Computed values

formula & symmetry & system & measured & theory & remark & surface energy [J/m²] \\
\hline
InAl5 & P4/mmm & (110) surface, 8.3 Å film & - & DFT-r2SCAN & - & 0.78 \\
Zr₄TiIn₃ & I4/mmm & (100) surface plane, 8.7 Å film & - & HSE03 & doubtful: it includes the strain energy of another functional's geometry & 1.49 \\
Ag₄Al₃ & Immm & (100) surface plane, 4.6 Å film & - & DFT-r2SCAN & - & 1.11 \\
NiAgIn₂ & Imm2 & (010) surface plane, 10.8 Å film & - & r2SCAN+rVV10 & - & 1.25 \\
ilmenite-type magnesium metatitanate & - & (101̄1) surface plane, 16.7 Å film & - & r2SCAN+D3(BJ) & - & 1.81 \\
SrNiGe₂ & R3̄m & (112̄0) surface plane, 6.0 Å film & - & MACE-MPA-0 (machine-learned potential) & - & 0.75 \\
Ag₂GaBO₄ & I4̄ & (100) surface plane, 4.8 Å film & - & MACE-MPA-0 (machine-learned potential) & - & 0.39 \\
TlFeBr₃ & Pnma & (001) surface plane, 22.6 Å film & - & DFT (LDA) & doubtful: it includes the strain energy of another functional's geometry & 0.23 \\
ordered Ba₀.₅Sr₀.₅Te & P4/mmm & (110) surface plane, 17.0 Å film & - & DFT (LDA) & doubtful: it includes the strain energy of another functional's geometry & 0.36 \\
BaMgO₂ & Pnma & (010) surface plane, 8.7 Å film & - & rigid-ion Morse (force field) & doubtful & 1.21 \\
InAl3Sb4 & R3m & (11-20) surface, 11.1 Å film & - & PET-OMAD-S+D3(BJ) (machine-learned potential) & - & 0.79 \\
NpNi₂Ge₂ & I4/mmm & (100) surface plane, 8.0 Å film & - & SOGGA & not the ground state; doubtful: it includes the strain energy of another functional's geometry & 1.85 \\
BaMgAsH & P4/nmm & (101) surface, 11.9 Å film & - & BEEF-vdW & - & 0.68 \\
Cu2SiSe3 & Cmc21 & (100) surface, 11.5 Å film & - & vdW-DF3-opt1 & doubtful: it includes the strain energy of another functional's geometry & 0.33 \\
V5GaAl2 & I4/mmm & (100) surface, 9.1 Å film & - & DFT-HSE06 & doubtful: it includes the strain energy of another functional's geometry & 2.15 \\
TaCo₂Ni & I4̄m2 & (100) surface plane, 5.4 Å film & - & DFT-r2SCAN & doubtful & 2.90 \\
CsRbO & R3m & (11-20) surface, 10.3 Å film & - & DFT (LDA) & doubtful: it includes the strain energy of another functional's geometry & 0.32 \\
YScAu₂Ga₂ & P3̄m1 & (112̄0) surface plane, 6.6 Å film & - & HISS & doubtful: it includes the strain energy of another functional's geometry & 1.65 \\
Be₂Hf & P6/mmm & (112̄0) surface plane, 7.5 Å film & - & optB86b-vdW & doubtful: it includes the strain energy of another functional's geometry & 2.81 \\
SrYCuS₃ & P2₁/m & (010) surface plane, 7.7 Å film & - & DFT-PBEsol & - & 0.87 \\
NbPt₃ & Pmmn & (100) surface plane, 4.6 Å film & - & DFT-r2SCAN & - & 1.93 \\
ordered Cd₀.₇₅Hg₀.₂₅Se & Pmc2₁ & (110) surface plane, 11.3 Å film & - & r2SCAN+D3(BJ)-ATM+SOC & doubtful: it includes the strain energy of another functional's geometry & 0.36 \\
Sc₆Si₂C & Fm3̄m & (111) surface plane, 20.0 Å film & - & HSE12s & doubtful: it includes the strain energy of another functional's geometry & 1.13 \\
TiTaO₄ & P2/c & (010) surface plane, 5.6 Å film & - & DFT-HSE06 & doubtful: it includes the strain energy of another functional's geometry & 0.80 \\
ordered Hf₀.₅Ti₀.₅Se₂ & Imma & (110) surface plane, 10.3 Å film & - & DFT-r2SCAN & - & 0.44 \\
Sc₂RhGa₃ & P6₃/mmc & (101̄0) surface plane, 4.5 Å film & - & DFT-HSE06 & doubtful: it includes the strain energy of another functional's geometry & 1.39 \\
KCaBrI2 & P21/m & (010) surface, 9.2 Å film & - & DFT-r2SCAN & - & 0.21 \\
CaZn₄Al₂ & I4/mmm & (101) surface plane, 4.1 Å film & - & DFT-PBEsol & - & 1.02 \\
Mg2Cd3S2Se3 & Cm & (010) surface, 4.2 Å film & - & MACE-MPA-0+D3(BJ) (machine-learned potential) & - & 0.48 \\
CaAg₂GeSi & I4mm & (100) surface plane, 6.4 Å film & - & DFT (LDA) & doubtful: it includes the strain energy of another functional's geometry & 1.19 \\
AuSnAs & P3m1 & (112̄0) surface plane, 9.8 Å film & - & DFT-HSE06 & doubtful: it includes the strain energy of another functional's geometry & 0.58 \\
ZnSe & Pmmn & (010) surface, 6.1 Å film & ZnSe (F-43m): surface energy 0.6 J/m² ((110) face, fracture energy, fracture experiments) & PET-OMAD-S (machine-learned potential) & - & 0.25 \\